Simulation summary

Calculations on Ba2Ga4Te3Se5 [Pm] with HSE06 hybrid DFT yield a crystal density of 4.934 g/cm³, an average distance from each atom to its closest neighbor of 2.607 Å, a unit cell dimension a of 6.497 Å, a cell length b of 11.73 Å, a c-axis length of 6.579 Å and a β angle of the conventional unit cell of 116.7 deg.
With DFT (PBEsol), we obtain for CrFeCoPb [F-43m] a density of states within about 0.2 eV of the Fermi energy of 0.893 states/eV per atom, a mean carrier speed at the Fermi energy of 1.508 10⁵ m/s, a spin polarization near the Fermi level of 85.44 % and a maximum local spin moment of 2.125 μ_B.
With r²SCAN+SOC, we obtain for Al8NiNb2 [P4/mmm, no. 123] a density of states within about 0.4 eV of the Fermi energy of 0.478 states/eV per atom.
With AM05, we obtain for L12 Ni3Pt ((110) biaxial strain, ε = -1%) a density of states within about 0.2 eV of the Fermi energy of 1.698 states/eV per atom, a mean carrier speed at the Fermi energy of 2.480 10⁵ m/s, a spin polarization near the Fermi level of -60.84 % and a maximum local spin moment of 0.645 μ_B.
With r2SCAN meta-GGA, we obtain for Sn2Ca [Fd-3m, no. 227] a Drude ħω_p (rms average over x, y and z) of 4.274 eV and a directionally averaged resistivity–mean free path product of 27.30 10⁻¹⁶ Ω m².
With DFT (PBEsol), we obtain for ordered NbGa0.5Al1.5 [R-3m, no. 166] (in the Hf2GaAl3 lattice) a min. optical phonon freq. at Γ (imag. as negative) of 62.20 1/cm.
With PBEsol+DMFT, we obtain for GaNi2Mg [P4/mmm, no. 123] (in the MgPd2Ga lattice) a long-time d-shell moment in the paramagnet (maximum over sites) of 0.114 μ_B, a largest instantaneous d-shell moment m_inst of 0.956 μ_B and a quasiparticle mass enhancement of 1.474.
With DFT-LDA, we obtain for PbHgS2 [C2/m] (remark: doubtful: the cell is unstable against strain in DFT) a B_0 of 58 GPa.
With r²SCAN+rVV10, we obtain for W2ZrTa3C3 [P3m1, no. 156] a formation energy per atom of -0.47 eV/atom.
With PET-OMat-S+D3(BJ) (machine-learned potential), we obtain for ordered Mg0.5Cd0.5S [P-4m2, no. 115] a V/N of 23.7 Å3/atom.
With r2SCAN meta-GGA, we obtain for TiNiIn [P63/mmc] a V/N of 15.6 Å3/atom.
Calculations on Ga2CuAsS2 [I-4m2, no. 119] (uniaxial strain ε = +2% along [100]) with HSE06 hybrid DFT (remark: without LO-TO splitting) yield a maximum zone-center phonon frequency (no LO-TO splitting) of 346 1/cm.
With SevenNet-l3i5 (machine-learned potential), we obtain for Ti3VC2Si2 [Pmm2, no. 25] a B_0 of 166 GPa.
With HSE06 hybrid DFT, we obtain for rhombohedral NbKO3 [R3m, no. 160] (+1.5% strain along the [1-100] axis, no transverse cell relaxation) a theoretical electronic band gap of 3.72 eV.
With rVV10, we obtain for Mo3ZrS4Se2Te2 [P1, no. 1] (remark: doubtful: it relaxed to a cell whose proportions differ from the given one's by over 8%) a density of states within about 0.4 eV of the Fermi energy of 0.626 states/eV per atom and a formation energy referenced to the Cm phases of Mo2S2SeTe and Zr2S2SeTe of 53.48 meV atom⁻¹.
Calculations on AlZnAsS [R3m, no. 160] ((0001) biaxial strain, ε = -2.4%) with DFT (PBEsol) yield an energy relative to the unstrained structure of 12.83 meV atom⁻¹ and a mean in-plane stress (negative in compression) of -3.966 GPa.
Calculations on BiGaS3 [P21/m, no. 11] with HSE06 hybrid DFT yield a maximum zone-centre vibrational frequency of the computational cell of 346.6 1/cm.
With vdW-DF3-opt2, we obtain for SiBiS3 [P-31m, no. 162] (remark: doubtful: it includes the strain energy of another functional's geometry) a formation energy per atom of -0.58 eV/atom.
With HSE06 hybrid DFT, we obtain for Sc2S3 [R-3c] (+0.8% biaxial strain in the (11-20) plane) a theoretical electronic band gap of 2.60 eV. When unstrained Sc2S3 (Fddd) is measured, the band gap is 2.78 eV.
Calculations on Pt4Cu [I4/mmm] with r2SCAN meta-GGA yield a density of states within about 0.2 eV of the Fermi energy of 1.473 states/eV per atom.
Calculations on CaBaCO3F2 [P63/mmc, no. 194] with DFT (PBEsol) yield a V/N of 13.2 Å3/atom.
With DFT (PBEsol), we obtain for ZnLaPt2Al2 [P-3m1] (on the lattice of MgLaPt2Al2) (remark: without LO-TO splitting) a maximum zone-center phonon frequency (no LO-TO splitting) of 286 1/cm.
Calculations on MgBaC2O6 [R-3, no. 148] with DFT (PBEsol) (remark: doubtful) yield a harmonic mean of the directional hole effective masses of 2.269 m_0.
With PBEsol+SOC, we obtain for CoNi2Cu [P4/mmm, no. 123] a net magnetic moment μ of 0.72 μB per atom.